DFT results

When a Ba2 F6 Mg1(10-10) slab [P-3m1, trigonal] (19.9 Å thick film) is calculated with HSE12+SOC, the computed band gap is 7.2 eV.
We ran r2SCAN meta-GGA on a Pt2 Si2 Zr1(100) slab [P4/nmm, tetragonal] (3.9 Å thick film) and found that its computed band gap is 0.0 eV.